Calculated properties

rev-vdW-DF2 predicts that bond scission in Co(CO)3(NO)* giving Co(CO)3* and NO* on the Si-terminated (111) facet of CoSi2 bearing 16.1 Si adatoms per nm² (1.12 nm² of surface per periodic cell) (remark: this method missed its lab check on clean surfaces' barriers; the clean surface's value is doubtful; it binds differently on the clean surface) has a transition-state destabilization relative to the clean surface, both energies referenced to the gas (positive = less stable) of 0.16 eV. rev-vdW-DF2 gives SiClF(ads) → SiCl(ads) + F(ads) on TiSi2(111) (C54 phase, Si termination, Si precoverage 17.6 nm⁻²) (1.36 nm² of surface per periodic cell) (remark: this method missed its lab check on clean surfaces' barriers; the layer has a lower arrangement that the search missed; the surface itself rearranges; the layer rearranges into a lower form than its reference; the search may have missed a lower arrangement of the layer) a transition-state destabilization relative to the clean surface, both energies referenced to the gas (positive = less stable) of -0.72 eV. optB88-vdW//rev-vdW-DF2 gives Ru(CO)2* → Ru(CO)* + CO* on Ru(0001) with 7.9 CO/nm² preadsorbed (1.02 nm² of surface per periodic cell) (remark: the same calculation in rev-vdW-DF2 missed its lab check on clean surfaces' barriers; the barrier may be too high, as the path starts above the reactants' lowest state) a transition-state destabilization relative to the clean surface, both energies referenced to the gas (positive = less stable) of 1.61 eV. r2SCAN+rVV10//rev-vdW-DF2 gives the surface reaction N2H4(ads) → NH2NH(ads) + H(ads) on Cp-covered Mo(110) (2.3 Cp nm⁻²) (1.75 nm² of surface per periodic cell) (remark: the same calculation in rev-vdW-DF2 missed its lab check on clean surfaces' barriers; the barrier may be too high, as the path starts above the reactants' lowest state; the clean surface's cell may differ in width) a transition-state destabilization relative to the clean surface, both energies referenced to the gas (positive = less stable) of 0.51 eV. optB88-vdW//rev-vdW-DF2 predicts that the reaction Rh(cod)(Cp)* → Rh(Cp)* + cod* on Rh(111) precovered with 5.1 O per nm² (1.57 nm² cell, cod: 1,5-cyclooctadiene) (remark: the same calculation in rev-vdW-DF2 missed its lab check on clean surfaces' barriers; DFT didn't follow the whole path; the clean surface's value is doubtful) has a transition-state destabilization relative to the clean surface, both energies referenced to the gas (positive = less stable) of -0.17 eV. RPBE//rev-vdW-DF2 predicts that the reaction Ir(MeCp)(cod)* → Ir(cyclo[C(CH2)CHCHCHCH])(cod)* + H* on Ir(111) precovered with 1.2 (MeCp) per nm² (1.61 nm² cell, cod: 1,5-cyclooctadiene) (remark: it binds differently on the clean surface) has a transition-state destabilization relative to the clean surface, both energies referenced to the gas (positive = less stable) of 0.55 eV. r2SCAN+rVV10//rev-vdW-DF2 gives the reaction cyclo[CCCHCHCH]* → CHCHCCCH* on Co/Si-terminated CoSi(100) precovered with 16.2 Si per nm² (1.17 nm² of surface per periodic cell) (remark: the same calculation in rev-vdW-DF2 missed its lab check on clean surfaces' barriers; the barrier may be far too high, as the path may not begin at the reactant's lowest pose; the surface itself rearranges; the layer rearranges into a lower form than its reference; the layer is metastable; the slab's lower magnetic state isn't used) a transition-state destabilization relative to the clean surface, both energies referenced to the gas (positive = less stable) of 0.43 eV. optB88-vdW//rev-vdW-DF2 predicts that the reaction SiH4* → SiH3* + H* on Ni/Si-terminated NiSi(111) precovered with 1.9 acac per nm² (1.54 nm² cell, acac: acetylacetonate) (remark: the same calculation in rev-vdW-DF2 missed its lab check on clean surfaces' barriers; the clean surface's cell may differ in width; the clean surface's value is doubtful) has a transition-state destabilization relative to the clean surface, both energies referenced to the gas (positive = less stable) of -0.03 eV. r2SCAN+rVV10//rev-vdW-DF2 gives the reaction Al(C2H5)3* → Al(C2H5)2* + C2H5* on Al/Ni-terminated NiAl(110) precovered with 5.3 C2H5 per nm² (0.94 nm² of surface per periodic cell) (remark: the same calculation in rev-vdW-DF2 missed its lab check on clean surfaces' barriers; counts from the reactant's rearranged layer; the top may be too high, as its layer is in a higher form than the reactant's; it binds differently on the clean surface) a transition-state destabilization relative to the clean surface, both energies referenced to the gas (positive = less stable) of 2.06 eV. RPBE//rev-vdW-DF2 gives the reaction Cu(hfac)(vtms)* → Cu(hfac)* + vtms* on Al-terminated θ-CuAl2(001) precovered with 15.9 Al per nm² (1.83 nm² cell, hfac: hexafluoroacetylacetonate, vtms: vinyltrimethylsilane, SiC5H12) (remark: the surface itself rearranges; only an estimate, as no saddle converged; the clean surface's value is doubtful; further bonds break past the saddle; it binds differently on the clean surface) a transition-state destabilization relative to the clean surface, both energies referenced to the gas (positive = less stable) of -0.08 eV. r2SCAN+rVV10//rev-vdW-DF2 gives the reaction MoO2Cl2* → MoO2Cl* + Cl* on Si-terminated tetragonal MoSi2(112) precovered with 7.3 O per nm² (1.24 nm² cell) (remark: the same calculation in rev-vdW-DF2 missed its lab check on clean surfaces' barriers; the layer has a lower arrangement that the search missed; the surface itself rearranges; may include a further rebuilding of the surface; the clean surface's value is doubtful) a transition-state destabilization relative to the clean surface, both energies referenced to the gas (positive = less stable) of -0.54 eV.